DFT results

compound & space group & system & theory & remark & electron effective mass [mₑ] & observed \\
\hline
Mg2GeSnO6 & Cc & +0.5% biaxial strain in the (100) plane & r²SCAN+D3(BJ) & - & 0.39 & - \\
trigonal InAl4BN6 & #156 & - & DFT-PBEsol & - & 0.53 & - \\
GeBi2Sb2Te7 & P3m1 & +0.5% biaxial strain in the (0001) plane & DFT (LDA) & doubtful: the gap is so narrow that the bands may be inverted & 0.10 & - \\
orthorhombic Pb2ZrHfO6 & #25 & - & DFT-r2SCAN & - & 0.33 & - \\
β-LaSc3B4O12 & #155 & uniaxial strain ∥ [1-100]: -2% & DFT-PBEsol & - & 6.07 & - \\
orthorhombic Cs2LiVS4 & #70 & - & DFT-PBEsol & - & 1.50 & - \\
tetragonal Ag2ClI & #99 & - & r²SCAN+D4 & - & 0.24 & - \\
monoclinic Sn4S7Se & #8 & uniaxial strain ∥ [001]: +2%, transverse dimensions constant & PBE+D3(BJ) & - & 0.40 & - \\
orthorhombic V2O5 & #59 & uniaxial strain ∥ [100]: +1% & DFT (LDA) & - & 2.02 & - \\
monoclinic GeSiO4 & #5 & uniaxial strain ∥ [001]: -1% & DFT (LDA) & - & 0.62 & - \\
rhombohedral CdPtF6 & #166 & - & GLLB-SC & doubtful & 1.76 & - \\
cubic K2Sn2O3 & #199 & ε_biax = +1.6% in the (111) plane & WC & doubtful & 0.73 & - \\
tetragonal Ge2SnTiO6 & #123 & - & DFT-PBE & - & 0.28 & - \\
monoclinic ScInAlN3 & #8 & ε_biax = -3.6% in the (001) plane & DFT-PBEsol & doubtful & 0.48 & - \\
hexagonal ZnS & #186 & ε_biax = +1% in the (0001) plane & DFT-PBEsol & - & 0.17 & unstrained ZnS (phase not stated): electron mass 0.28 m_e (300 K) \\
tetragonal LiInO2 & #141 & ε_biax = +1.2% in the (001) plane & RPBE & - & 0.28 & - \\
SrZrO2Br2 & P4mm & - & PBE+D3(BJ) & - & 0.94 & - \\
MoO3 & - & two-dimensional structure & DFT-PBEsol & doubtful & 0.57 & - \\
trigonal Rb2AgI3 & #164 & - & TPSS & - & 0.34 & - \\
trigonal ScGaAlN3 & #156 & +5.4% shear, axes [1-100] and [11-20] & DFT (LDA) & - & 0.44 & - \\
rhombohedral InGaAl2Se6 & #146 & - & PW91 & doubtful: the gap is so narrow that the bands may be inverted & 0.05 & - \\
rhombohedral La5ScO9 & #146 & - & DFT-PBEsol & - & 1.08 & - \\
InGaO3 & P63/mmc & +0.8% biaxial strain in the (0001) plane & DFT-r2SCAN & - & 0.22 & - \\
PF5 & P63/mmc & +6.75% shear strain between [1-100] and [0001] & r²SCAN+D3(BJ) & - & 0.69 & - \\